DFT results

## Sr₅In₂Bi₆ (space group Pbam)
r²SCAN+rVV10 results
width of the photon-energy range with indefinite permittivity: 0.01 eV
metric chroma (C*): 5
L*: 71
colour coordinate a*: 0.00
CIE b*: -5
smallest principal plasma frequency ħω_p: 0.66 eV

## Hf₄TaN₄ (space group I4/m)
r²SCAN+rVV10 results
width of the photon-energy range with indefinite permittivity: 0.00 eV
metric chroma (C*): 5
L*: 82
colour coordinate a*: -2
CIE b*: 5
smallest principal plasma frequency ħω_p: 2.90 eV

## Heusler Ni2HfAl (space group Fm-3m)
r²SCAN results
width of the photon-energy range with indefinite permittivity: 0.00 eV
metric chroma (C*): 11
L*: 71
colour coordinate a*: -9
CIE b*: 6
smallest principal plasma frequency ħω_p: 4.77 eV

## Zr₄SiC₃ (space group P6₃/mmc)
r²SCAN results
width of the photon-energy range with indefinite permittivity: 0.00 eV
metric chroma (C*): 3
L*: 75.4
colour coordinate a*: 1
CIE b*: 3
smallest principal plasma frequency ħω_p: 4.00 eV

## Zr₄Os₂N (space group Fd3̄m)
r²SCAN results
width of the photon-energy range with indefinite permittivity: 0.00 eV
metric chroma (C*): 5
L*: 80
colour coordinate a*: -2
CIE b*: 4
smallest principal plasma frequency ħω_p: 1.64 eV

## Fe13Si2 (space group P-1)
r²SCAN results
width of the photon-energy range with indefinite permittivity: 0.00 eV
metric chroma (C*): 4
L*: 78.2
colour coordinate a*: 1
CIE b*: 4
smallest principal plasma frequency ħω_p: 4.12 eV

## BaZnBi₂ (space group I4/mmm)
r²SCAN+rVV10 results
width of the photon-energy range with indefinite permittivity: 1.07 eV
metric chroma (C*): 13
L*: 70
colour coordinate a*: 0.00
CIE b*: -13
smallest principal plasma frequency ħω_p: 0.65 eV

## HfPd₂Cd (space group Fm3̄m)
r²SCAN results
width of the photon-energy range with indefinite permittivity: 0.00 eV
metric chroma (C*): 11
L*: 62
colour coordinate a*: 7
CIE b*: -7
smallest principal plasma frequency ħω_p: 5.68 eV